Calculated properties

crystal, case, theory, remark, result
Ta((CH3)3CN)(CH3NCH2)(N(CH3)2)2 adsorbed on N-terminated ε-TaN(10-11), -, r2SCAN+rVV10//rev-vdW-DF2, the same calculation in rev-vdW-DF2 missed its lab check, "formation energy (against Ta(s), CH4(g), NH3(g) and H2(g)) 4.32 eV"
reaction 2 NH* → NH2* + N* on Mo/N-terminated β-Mo2N(001), -, harmonic transition-state theory on rev-vdW-DF2, this method missed its lab check on barriers; a much lower path may exist, "log10 of the forward rate constant in s⁻¹ (200 °C, per site at unit coverages) -9.7; log10 of the forward rate constant in s⁻¹ (300 °C, per site at unit coverages) -5.7; log10 of the forward rate constant in s⁻¹ (400 °C, per site at unit coverages) -3.0; log10 of the backward rate constant in s⁻¹ (300 °C, per site at unit coverages) -3.6"
fluorinated rutile SnO₂(110) (9.3 F/nm²), "reaction Sn(CH3)* + 3 F* → Sn vacancy + SnF3(CH3)(g) at a top Sn atom (originally bonded to 5 O and 1 F), 1.29 nm² cell", r2SCAN+rVV10, not checked against measurements; a state may be metastable; sensitive to the slab's thickness, desorption energy of the etch product 5.71 eV
a-In–Ga–Zn–O with cation ratio In:Ga:Zn = 1:4:1, "Ga atom (bonded to 4 O; 3.51 Å from the defect) at interstitial H (charge +1; as a hydroxyl; nearest metals Ga at 2.5 Å, Zn at 2.5 Å, In at 3.0 Å, Ga at 3.4 Å and In at 3.4 Å)", HSE06 on r2SCAN geometries, such values missed their lab check; a learned potential made the glass, quadrupole coupling C_Q of ⁷¹Ga 16.7 MHz